MgZn3O4 (Amm2) was studied in GGA-PBE, where its highest Gamma-point phonon wavenumber of the calculated cell equals 560.1 cm⁻¹ and its energy of mixing ΔE_mix (reference states: ZnO and MgO, both in space group P42/mnm) equals -4.572 meV per atom.
Within GGA-PBEsol, TiWBSe (P-6m2) is found to have an average DOS within approximately ±0.4 eV of the Fermi level of 0.436 states/eV per atom.
AsCrP (C2/m, no. 12) was studied in GGA-PBE, where its average DOS within approximately ±0.2 eV of the Fermi level equals 0.255 states/eV per atom.
InSb-IV (Cmcm) was studied in BLYP, where its average DOS within approximately ±0.4 eV of the Fermi level equals 0.360 states/eV per atom.
A neutral native Zn interstitial in Hg2S2TeZn (Cm, no. 8) (30-atom cell, from the pure elements) was studied in revPBE+D3(BJ) (remark: doubtful: it includes the strain energy of another functional's geometry), where its E_form equals 1.01 eV.
Within HSE06@PBE, the (11-20) surface of MgHgZnTe3 (P3m1) (9.0 Å film) is found to have a theoretical minimum direct energy gap of 2.197 eV.
Within GGA-PBEsol, a neutral C vacancy in Sc4C3N (Pm-3m) (32-atom cell) is found to have an average DOS within approximately ±0.4 eV of the Fermi level of 0.530 states/eV per atom.
a (1 0 0)-oriented N6Ti5V surface (C2/m, no. 12) (6.3 Å film) was studied in r²SCAN, where its average nearest-neighbor distance ⟨d_NN⟩ equals 2.044 Å, its extent of the slab's atomic coordinates along the surface normal equals 4.372 Å and its shortest nearest-neighbor distance equals 1.972 Å.
bcc indium metal was studied in GGA-PBEsol, where its average DOS within approximately ±0.2 eV of the Fermi level equals 0.476 states/eV per atom and its mean Fermi speed equals 14.46 10⁵ m/s.
a (0 0 1)-oriented cubic dititanium carbide surface (8.6 Å film) was studied in SevenNet-0 (machine-learned potential), where its γ_surf equals 1.83 J/m².
Within r²SCAN, a free-standing 2D crystal of β-H2NiO2 (3 layers) is found to have a hole effective mass m_h* harmonically averaged over directions of 1.120 m_e and a maximum spin magnetic moment on a single atom of 1.686 Bohr magnetons.
a (1 1 0)-oriented rock-salt zirconium(III) nitride surface (4.8 Å film) was studied in r²SCAN, where its average DOS within approximately ±0.2 eV of the Fermi level equals 0.620 states/eV per atom.